* N₂H₄/amorphous InGaZnO₄ adsorption system with a bare substrate, associative (non-dissociative) adsorption at 0.86 nm⁻²: r²SCAN+rVV10 (remark: one small patch, and a learned potential made the glass) adsorbate charge state from Bader charge analysis (net charge, electron gain negative) 0.17 e, VL shift upon adsorption -1.35 eV
* splitting of surface-bound AlH₂(Me-amd) into AlH₂ and Me-amd adsorbates on the (0001) face of ruthenium, Me-amd: N,N'-dimethylacetamidinate: rev-vdW-DF2 (remark: this method missed its lab check) activation energy (Ea) relative to the adsorbed reactant state 0.49 eV, saddle-point energy with respect to the gaseous reactant -3.12 eV
* α-cristobalite SiO₂(101) surface with 4.9 single silanol groups per nm², Si atom (in C4H11O3Si; bonded to 3 O, and to O of the surface) of the adsorbed product of the step O-Si(OEt)3* + H2O → O-Si(OH)(OEt)2* + EtOH (earlier: Si(OEt)4 binds at O-H and loses OEt as EtOH), adsorbate coverage of 0.61 per nm²: r²SCAN ΔSCF on r²SCAN+rVV10 geometries (remark: not checked against measurements; the product may have lower forms) core-level Si 2p3/2 binding-energy shift (relative to Si bonded to 4 O in gaseous Si(OEt)4) 0.94 eV, initial-state part of the Si 2p3/2 shift (relative to Si bonded to 4 O in gaseous Si(OEt)4) 1.40 eV, final-state (screening) part of the Si 2p3/2 shift (relative to Si bonded to 4 O in gaseous Si(OEt)4) -0.46 eV
* CH₂CH* + O* → CH₂C* + OH* step on the (321) surface of Mo: harmonic transition-state theory on r²SCAN+rVV10//rev-vdW-DF2 (remark: the same calculation in rev-vdW-DF2 missed its lab check on barriers) log10 of the forward rate constant in site⁻¹ s⁻¹ at 200 °C and unit coverages 1.3, log10 of the forward rate constant in site⁻¹ s⁻¹ at 300 °C and unit coverages 3.4, log10 of the forward rate constant in site⁻¹ s⁻¹ at 400 °C and unit coverages 4.9, log10 of the reverse reaction rate per site in s⁻¹ at unit coverages and 300 °C 5.3